Computed values

| formula | symmetry | case | functional | remark | result |
|---|---|---|---|---|---|
| silicon | - | substitutional manganese, total magnetic moment 4 μB for q = -1 and 5 μB for q = -2 | HISS | such barriers missed their lab check, and real ones can be far lower | classical electron capture barrier at charge -1 from the configuration coordinate diagram 0.06 eV; Marcus activation energy for electron capture by the defect in charge state -1 0.06 eV; Marcus activation energy for hole capture by the defect in charge state -2 2.34 eV |
| monoclinic zirconium dioxide | - | rhenium-on-zirconium substitution, total magnetic moment 1 μB for q = -2 and 0 μB for q = -3 | DFT-r2SCAN | one charge is never the lowest (negative U); the spin is unsure; a lower electronic state was found; one vibration describes it poorly; such barriers missed their lab check, and real ones can be far lower | classical electron capture barrier at charge -2 from the configuration coordinate diagram 0.25 eV; Marcus activation energy for electron capture by the defect in charge state -2 0.10 eV |
| IGZO | No. 10 | complex formed by a hafnium-on-indium substitution and an oxygen vacancy defect, cation-ordered model, In site with 6 nearest-neighbour O averaging 2.19 Å, O site with 1 Ga and 3 In nearest neighbours averaging 2.15 Å, net spin moment 0 μB for charge +3 and 1 μB for charge +2 | DD-r2SCAN | one charge is never the lowest (negative U); the pair isn't bound at some charges; from an extrapolated curve; such barriers missed their lab check, and real ones can be far lower | classical electron capture barrier at charge +3 from the configuration coordinate diagram 0.01 eV; Marcus activation energy for electron capture by the defect in charge state +3 0.02 eV; Marcus activation energy for hole capture by the defect in charge state +2 1.18 eV |
| beta-Si3N4 | P63/m | Ge on N's site, on the N site with 3 Si neighbours at a mean 1.74 Å, net spin 1 μB at charge -2 and 0 μB at charge -3 | DFT-HSE06 | it has rearranged away from the named sites; one charge is never the lowest (negative U); from an extrapolated curve; such barriers missed their lab check, and real ones can be far lower | ΔE_b for hole capture, q = -3 (classical, from potential energy curves along the configuration coordinate) 2.25 eV |
| monoclinic hafnia | No. 14 | ruthenium at an interstitial site, total magnetic moment 1 μB for q = +1 and 0 μB for q = 0 | DD-r2SCAN | such barriers missed their lab check, and real ones can be far lower | classical electron capture barrier at charge +1 from the configuration coordinate diagram 0.38 eV; Marcus activation energy for electron capture by the defect in charge state +1 0.35 eV |
| gallium nitride | - | rhenium-on-gallium substitution, total magnetic moment 1 μB for q = +1 and 0 μB for q = 0 | DD-r2SCAN | such barriers missed their lab check, and real ones can be far lower | classical electron capture barrier at charge +1 from the configuration coordinate diagram 0.00 eV; Marcus activation energy for electron capture by the defect in charge state +1 0.00 eV |
| hafnon (hafnium silicate) | - | hafnium vacancy defect, total magnetic moment 1 μB for q = -3 and 0 μB for q = -4 | DFT-HSE06 | one charge is never the lowest (negative U); the carrier changes its orbital on the way; such barriers missed their lab check, and real ones can be far lower | classical electron capture barrier at charge -3 from the configuration coordinate diagram 2.47 eV; Marcus activation energy for hole capture by the defect in charge state -4 0.11 eV |
| β-gallium(III) oxide | No. 12 | arsenic-on-oxygen substitution, O site type: 3 × Ga at mean 1.91 Å, spin polarization 1 μB at q = 0 and 0 μB at q = -1 | HISS | one charge is never the lowest (negative U); the host also self-traps holes; from an extrapolated curve; such barriers missed their lab check, and real ones can be far lower | ΔE_b for hole capture, q = -1 (classical, from potential energy curves along the configuration coordinate) 1.57 eV |
| 4H-silicon carbide | - | complex formed by a gallium-on-silicon substitution and a carbon vacancy defect, hk configuration, Si(h) and C(k) sites, total magnetic moment 0 μ_B for q = +1 and 1 μ_B for q = 0 | HISS | from an extrapolated curve; such barriers missed their lab check, and real ones can be far lower | classical electron capture barrier at charge +1 from the configuration coordinate diagram 0.31 eV |
| gallium arsenide | - | arsenic vacancy defect, total magnetic moment 0 μB for q = +3 and 1 μB for q = +2 | HISS | one charge is never the lowest (negative U); such barriers missed their lab check, and real ones can be far lower | ΔE_b for hole capture, q = +2 (classical, from potential energy curves along the configuration coordinate) 0.00 eV; Marcus activation energy for hole capture by the defect in charge state +2 0.00 eV |
| alpha-quartz silica | No. 154 | sodium at an interstitial site, total magnetic moment 0 μB for q = +1 and 1 μB for q = 0 | DFT-r2SCAN | one charge is never the lowest (negative U); one vibration describes it poorly; from an extrapolated curve; such barriers missed their lab check, and real ones can be far lower | classical electron capture barrier at charge +1 from the configuration coordinate diagram 0.77 eV; Marcus activation energy for electron capture by the defect in charge state +1 0.71 eV; Marcus activation energy for hole capture by the defect in charge state 0 0.78 eV |
| hexagonal lanthana | No. 164 | zinc-on-lanthanum substitution, total magnetic moment 3 μB for q = +2 and 2 μB for q = +1 | DD-r2SCAN | the same atoms are lower as another defect; the spin is unsure; the host also self-traps holes; from an extrapolated curve; such barriers missed their lab check, and real ones can be far lower | ΔE_b for hole capture, q = +1 (classical, from potential energy curves along the configuration coordinate) 0.00 eV; Marcus activation energy for hole capture by the defect in charge state +1 0.00 eV |